Simulation summary

crystal  space group  functional  result
NbBaNaSe4  P2_1/m  r²SCAN+rVV10  electron effective mass along b 0.60 mₑ; electron m* at 15° relative to the c axis 0.93 mₑ; m_n* at 15° to the bc-plane normal 3.4 mₑ
Fe4O5F3  P1  r²SCAN+U  conduction-band effective mass 22° off the ac-plane normal 1.2 mₑ; m_e* (27° from [11−1]) 1.4 mₑ; m_e* (8° from [101]) 8.0 mₑ
NiPbTl2F6  Pmmn  r²SCAN+U  a-axis electron effective mass 0.62 mₑ; electron effective mass along b 0.68 mₑ; c-axis electron effective mass 2.4 mₑ
Tl4Mg3Cl10  I4/mmm  r²SCAN+rVV10  electron effective mass in the ab plane 0.40 mₑ; c-axis electron effective mass 20 mₑ